Calculated properties

| formula | case | functional | remark | pre-reaction complex (PRC) formation energy from the free gas molecule and the empty glass host [eV] |
|---|---|---|---|---|
| vitreous GeSe₂ | reaction Ge-Se + H2S → Ge-SH + H-Se of one molecule with one Ge-Se bond, for cleavage of one 2.4 Å bond selected for a low transition-state energy, where the attacked Ge has 4 Se neighbors and the departing Se has 2 Ge neighbors, with an Ge–Se–Ge angle of 81° | rev-vdW-DF2 on r²SCAN+rVV10 geometries | not checked against measurements; a learned potential made the glass | -0.45 |
| vitreous GeS₂ | reaction S-S + H2O → S-OH + H-S of one molecule with one S-S bond, single bond picked as typical, 2.06 Å, attacked S with S/Ge neighbour counts 1/1, leaving S with S/Ge counts 1/1, angle 102° to the bond | r²SCAN+rVV10 | not checked against measurements; a learned potential made the glass | -0.35 |
| a-Si:H with 10 at.% H (H₁₂Si₁₀₈ model) | reaction Si-Si + H2S → Si-SH + H-Si of one molecule with one Si-Si bond, at one 2.45 Å bond picked for a low product, with the attacked Si bonded to 1 H and 3 Si, and the leaving Si to 4 Si at angles of 109°, 119° and 122° to the bond | r²SCAN on r²SCAN+rVV10 geometries | not checked against measurements; a learned potential made the glass; some cells of the glass have a lower form | -0.12 |
| vitreous Hf₂Si₂O₅N₂ | reaction Si-N + HBr → Si-Br + H-N of one molecule with one Si-N bond, at one 1.78 Å bond picked for a low product and as typical, with the attacked Si bonded to 3 O and 1 N, and the leaving N to 3 Si at angles of 116° and 120° to the bond | r²SCAN+rVV10 | not checked against measurements; a learned potential made the glass; other bonds change too; the search is unsure in glasses with a metal | 2.50 |
| borophosphosilicate glass (BPSG) with 3 B and 2 P atoms per 14 Si atoms (Si₂₈B₆P₄O₇₅ cell) | reaction Si-O + H2S → Si-SH + H-O of one molecule with one Si-O bond, attack at the Si of one SiO4 unit, 1.62 Å bond taken as typical, leaving O shared by 2 Si with a bridging angle of 136° | r²SCAN+rVV10 | not checked against measurements; the glass is a bond-switching model | 0.49 |
| vitreous As₂Se₃ | reaction As-Se + NH3 → As-NH2 + H-Se of one molecule with one As-Se bond, attack at the As of one AsSe3 unit, 2.41 Å bond taken as typical, leaving Se shared by 2 As with a bridging angle of 94° | r²SCAN+rVV10 | not checked against measurements; a learned potential made the glass; other bonds change too | -0.44 |
| SiO₂ (amorphous, low density) | reaction Si-O + NH3 → Si-NH2 + H-O of one molecule with one Si-O bond, for cleavage of one 1.63 Å bond selected for a low transition-state energy, where the attacked Si has 4 O neighbors and the departing O has 2 Si neighbors, with an Si–O–Si angle of 125° | rev-vdW-DF2 on r²SCAN+rVV10 geometries | not checked against measurements; the glass is a bond-switching model | -0.82 |
| vitreous MgSiO₃ | reaction Mg-O + H2 → Mg-H + H-O of one molecule with one Mg-O bond, one representative scissile bond (2.21 Å), attacked Mg centre bound to 5 O, leaving-group O bound to 2 Si and 1 Mg at 90° and 120° to the scissile bond | PBE0-D3(BJ) on r²SCAN+rVV10 geometries | not checked against measurements; a learned potential made the glass; other bonds change too; the search is unsure in glasses with a metal | -0.05 |
| non-crystalline SiOCN with 11 atom % H (represented by Si₄₀O₄₀N₁₈C₁₀H₁₄) | reaction Si-N + HBr → Si-Br + H-N of one molecule with one Si-N bond, attack on Si bonded to 3 O and 1 N at one representative 1.74 Å bond, leaving N bonded to 1 H and 2 Si, its other bonds at 107° and 139° to the attacked one | r²SCAN on r²SCAN+rVV10 geometries | not checked against measurements; the glass is a bond-switching model | -0.14 |
| porous organosilicate glass (SiCOH) with two methyl groups to three Si (modelled as Si27C18O45H54) | reaction Si-O + H2S → Si-SH + H-O of one molecule with one Si-O bond, at one 1.63 Å bond picked for a low transition state, with the attacked Si bonded to 3 O and 1 C, and the leaving O to 2 Si at an angle of 144° to the bond | rev-vdW-DF2 on r²SCAN+rVV10 geometries | not checked against measurements; the glass is a bond-switching model | -0.22 |
| vitreous SrTiO₃ | reaction Ti-O + H2 → Ti-H + H-O of one molecule with one Ti-O bond, one typical site, d(Ti–O) = 1.74 Å, ∠Ti–O–X = 111°, 127° and 142° to this bond, attacked Ti coordination 5 O, leaving O coordination 1 Ti + 3 Sr | r²SCAN+rVV10 | not checked against measurements; a learned potential made the glass; other bonds change too; the search is unsure in glasses with a metal | 0.53 |